Compound  Space group  Method  Volume [Å³/atom]
HfTaNb2C4  C2/m  MACE-MPA-0 (machine-learned potential)  12